Calculated properties

Within HISS, arsenic vacancy near the interface of (110)-oriented In0.5Ga0.5As with Al2O3 (3.1 Å from interface 1 toward the In0.5Ga0.5As bulk, top (110) In0.5Ga0.5As/Al2O3 boundary, bonds to 2 Ga + 2 In) (remark: one site in one model; one charge is only metastable; not converged with the cell's size; the same calculation in HSE06 missed its lab check) is found to have a (+3/+1) charge transition level above the VBM of In0.5Ga0.5As of -0.04 eV and a (+2/+1) charge transition level above the VBM of In0.5Ga0.5As of -0.19 eV.